Computed values

compound; space group; theory; result
InY2N; Cmcm, #63; r2SCAN meta-GGA; "partial DOS of Y 4d states at EF per eV and Y atom 0.45; partial DOS of In 5s states at EF per eV and In atom 0.016; partial DOS of In 5p states at EF per eV and In atom 0.20; partial DOS of N 2p states at EF per eV and N atom 0.044"
K2SeI2Br4; I4/m; r2SCAN+rVV10; "energy above the ground-state hull 30 meV atom⁻¹; crystal binding energy relative to isolated atoms 2.41 eV per atom; density ρ 4.04 g/cc; heat of formation with spin-orbit effects included -0.916 eV per atom"
CuHfLaAs3; P2_1/m, #11; r2SCAN meta-GGA; "interband imaginary permittivity ε″ at 0.5 eV 35; interband imaginary permittivity ε″ at 0.75 eV 19; interband imaginary permittivity ε″ at 1 eV 12; interband imaginary permittivity ε″ at 1.25 eV 10; interband imaginary permittivity ε″ at 1.5 eV 15; interband imaginary permittivity ε″ at 2 eV 12"
WEuBaKO6; F-43m, #216; HSE06 hybrid DFT; calculated smallest direct gap 3.53 eV
Sn5Fe4ZnCu10S20; I-42m, #121; r2SCAN meta-GGA; "energy above the ground-state hull 17 meV atom⁻¹; crystal binding energy relative to isolated atoms 3.86 eV per atom; density ρ 4.54 g/cc; heat of formation with spin-orbit effects included -0.493 eV per atom"
UCs2Br4F2; C2/m, #12; r2SCAN+U; E_form -2.5 eV per atom
Fe2La2Si2N; C2/m, #12; r2SCAN meta-GGA; "shear modulus μ 49.8 GPa; tensile modulus 125 GPa; Poisson's ratio 0.26; density ρ 6.00 g/cc; modulus of hydrostatic compression 82.9 GPa; elastic anisotropy (universal index) 1.8"
Zn2Ag3Mg3; Immm, #71; r2SCAN meta-GGA; "Drude plasma frequency 7.76 eV; vF,rms 13.0 ×10⁵ m/s; resistivity–mean free path product (ρλ) 10.9 ×10⁻¹⁶ Ω m²; smallest intraband plasma frequency 7.46 eV; maximum plasma frequency 8.17 eV; electrical resistivity times electron mean free path (ρ·λ) for transport along the best axis 9.95 ×10⁻¹⁶ Ω m²"
AmFrCl3; I4/mcm, #140; r2SCAN+rVV10; total magnetic moment per atom 1.4 μB per atom
ordered SrIn0.2Ga0.8; P4/mmm, #123; r2SCAN meta-GGA; average volume per atom 30 A^3/atom
C13H14N2O6; P1; r2SCAN+rVV10; "mean Bader effective charge QB of C 0.46 e; mean Bader effective charge QB of H 0.18 e; mean Bader effective charge QB of O -1.19 e; mean Bader effective charge QB of N -0.68 e"
Tm3B5O12; Pmna, #53; r2SCAN meta-GGA; CBM effective mass 1.40 m_e